Compound	Space group	Functional	Theoretical bandgap [eV]
CdS2	P21/c	r2SCAN+rVV10	1.48